DFT results

defect chalcopyrite HgGa2Se4 (space group I-4) | at 0 K, r2SCAN | max. clamped EO coefficient r_ij: 6.73 pm/V | maximum ratio of clamped n³r to the dielectric constant in the field direction: 11.02 pm/V | maximum clamped electro-optic figure of merit n³r: 138.5 pm/V
Au2 O10 Se3 (space group No. 36) | at 0 K, r2SCAN+rVV10 | max. clamped EO coefficient r_ij: 1.84 pm/V | highest clamped EO figure of merit n³r: 11.5 pm/V | clamped (n³r/ε)_max with ε along the field: 2.66 pm/V
kesterite-type Cu2ZnSiTe4 | at 0 K, r2SCAN+rVV10 | max. clamped EO coefficient r_ij: 5.59 pm/V | highest clamped EO figure of merit n³r: 203.4 pm/V | clamped (n³r/ε)_max with ε along the field: 16.42 pm/V
La4 O4 S1 Se2 (space group No. 38) | at 0 K, r2SCAN+rVV10 | max. clamped EO coefficient r_ij: 10.60 pm/V | highest clamped EO figure of merit n³r: 257.8 pm/V | clamped (n³r/ε)_max with ε along the field: 19.82 pm/V
Ba-Sn compound Ba3Sn2 (space group No. 96) | at 0 K, r2SCAN+rVV10 | max. clamped EO coefficient r_ij: 0.70 pm/V | highest clamped EO figure of merit n³r: 57.1 pm/V | clamped (n³r/ε)_max with ε along the field: 2.08 pm/V
Cs2 O12 Te1 W3 (space group No. 173) | at 0 K, r2SCAN+rVV10 | max. clamped EO coefficient r_ij: 11.21 pm/V | highest clamped EO figure of merit n³r: 82.7 pm/V | clamped (n³r/ε)_max with ε along the field: 8.08 pm/V
Ba4Tm6O13 (barium thulium oxide) (space group No. 45) | at 0 K, r2SCAN | max. clamped EO coefficient r_ij: 3.75 pm/V | maximum ratio of clamped n³r to the dielectric constant in the field direction: 1.43 pm/V | maximum clamped electro-optic figure of merit n³r: 27.8 pm/V